First-principles data

Within BLYP+U, CaFeOS (space group P21) is found to have a maximum site-projected spin moment of 3.642 μ_B. cubic Cu$_5$Nb (space group F$\bar{4}$3m) was studied in DFT-LDA, where its density of states within about 0.2 eV of the Fermi energy equals 0.463 states/eV per atom. tetragonal ordered Sc$_{0.2}$In$_{0.8}$N (space group I4/m) was studied in DFT (PBEsol), where its hole effective mass (harmonic mean over directions) equals 0.536 mₑ, its Hill-averaged shear modulus G$_H$ equals 103.7 GPa, its Hill Young's modulus E$_H$ equals 262.0 GPa, its elastic stiffness c11 equals 309.5 GPa and its elastic stiffness c12 equals 120.5 GPa. Within r²SCAN+D3(BJ), BrCl (space group Cmcm) (-1% biaxial strain in the (100) plane) (remark: doubtful: it relaxed to a cell whose proportions differ from the given one's by over 8%) is found to have a theoretical electronic band gap of 2.0 eV. rhombohedral Zr$_3$P$_4$ (space group R$\bar{3}$m) was studied in DFT (PBEsol), where its density of states within about 0.2 eV of the Fermi energy equals 0.462 states/eV per atom. Within r2SCAN meta-GGA, trigonal IrAgS$_2$ (space group P$\bar{3}$m1) (at the lattice parameters of NaIrS$_2$) is found to have a frequency of the lowest Γ-point optical mode (negative values denote imaginary frequencies) of -26.25 cm-1. Within r2SCAN meta-GGA, tetragonal WMoO$_5$ (space group I4mm) is found to have a bulk modulus B$_0$ of 157 GPa. tetragonal In$_2$NiAgAu$_2$ (space group P$\bar{4}$m2) was studied in r2SCAN meta-GGA, where its density equals 10.69 g/cc, its average nearest-neighbour interatomic distance equals 2.735 Å, its unit-cell parameter a equals 4.060 Å, its lattice parameter c equals 7.445 Å and its mean bond length between the Ni site and its 8 nearest neighbours equals 2.783 Å. Within r2SCAN meta-GGA, InAl3Sb4 (space group Cm) is found to have a frequency of the lowest Γ-point optical mode (negative values denote imaginary frequencies) of 43.35 cm-1. diamond (carbon) (applied [110]–[001] shear of +4.5%) was studied in PET-OMAD-S (machine-learned potential), where its orientation-averaged phonon thermal conductivity at room temperature equals 1981 W/(m·K) and its average lattice thermal conductivity of the isotopically pure crystal at room temperature equals 2640 W/(m·K). In experiments on unstrained C (diamond, Fd-3m), the thermal conductivity is 2000 W/(m K) (293 K). tetragonal ordered Sn$_{0.25}$Si$_{0.75}$ (space group P$\bar{4}$m2) was studied in PBEsol+SOC (remark: without LO-TO splitting), where its highest-frequency Γ mode without LO–TO splitting equals 453 cm-1. Within MACE-MPA-0 (machine-learned potential), trigonal Al$_2$NbHf$_3$ (space group P$\bar{3}$m1) is found to have a cell volume per atom of 19 Å³/atom. Within HISS, monoclinic PtSBr$_2$ (space group P2$_1$/m) ((100) biaxial strain, ε = -2%) is found to have a theoretical electronic band gap of 2.6 eV. VInO2 (space group R-3m) was studied in MACE-MPA-0 (machine-learned potential), where its cell volume per atom equals 14 Å³/atom. tetragonal ordered Mg$_{1.5}$Zn$_{0.5}$Ag (space group P4/mmm) was studied in vdW-DF, where its density of states within about 0.2 eV of the Fermi energy equals 0.318 states/eV per atom. ZrTiFe2 (space group P4/mmm) was studied in rMS-RPBEl (remark: doubtful), where its mean carrier speed at the Fermi energy equals 3.437 10⁵ m/s. Within rev-vdW-DF2, orthorhombic lanthanum lutetium oxide (space group Pnma) (-1% [100] uniaxial strain) is found to have a theoretical minimum vertical band gap of 4.534 eV. In the lab, unstrained LaLuO3 (perovskite, Pnma) shows an optical gap of 5.6 eV. Within r2SCAN meta-GGA, monoclinic BiMg$_4$PN$_6$ (space group Cm) is found to have a mean bond length between the P site and its 4 nearest neighbours of 1.676 Å. Within HSE06 hybrid DFT, tetragonal ordered Mg$_{0.4}$Zn$_{0.6}$Te (space group I$\bar{4}$m2) (+1.5% [110] uniaxial strain, lateral dimensions fixed) is found to have a theoretical electronic band gap of 2.4 eV. ZrHf2SSe5 (space group P3m1) was studied in r²SCAN+rVV10, where its unit-cell parameter a equals 3.746 Å, its lattice parameter c equals 18.43 Å, its density equals 6.487 g/cc, its average nearest-neighbour interatomic distance equals 2.648 Å, its minimum distance from Se to its nearest neighbors equals 2.667 Å and its maximum first-shell bond length around selenium equals 2.698 Å. Within PET-OMat-S (machine-learned potential), orthorhombic AgAuZr$_2$ (space group Cmmm) (at the lattice parameters of Zr$_2$AuZn) (remark: without LO-TO splitting) is found to have a highest-frequency Γ mode without LO–TO splitting of 200 cm-1. Within r2SCAN meta-GGA, hexagonal BiAgCu (space group P6$_3$mc) (at the lattice parameters of CuInBi) (remark: without LO-TO splitting) is found to have a highest-frequency Γ mode without LO–TO splitting of 181 cm-1. Within DFT (PBEsol), tetragonal W$_3$GeSi$_2$ (space group P4/mmm) is found to have a formation energy of 0.1 eV atom⁻¹. Within HSE06 hybrid DFT, tetragonal Mo$_4$W$_2$TaAg (space group P4/mmm) is found to have a theoretical electronic band gap of 0.0 eV.